DFT results

Ag2HfWS6 [R3] | MACE-MPA-0 (machine-learned potential) | lowest zone-center optical phonon frequency (negative if imaginary) 13.05 cm-1
Cu3AsS3 [R3c] | PET-MAD-S 1.6 (machine-learned potential) | lowest zone-center optical phonon frequency (negative if imaginary) 31.09 cm-1
ordered PtGe0.25Si0.75 [R3m] | MACE-MPA-0 (machine-learned potential) | lowest zone-center optical phonon frequency (negative if imaginary) -66.62 cm-1
ZrCu2Ag [Fm-3m] | PBEsol | lowest zone-center optical phonon frequency (negative if imaginary) 138.0 cm-1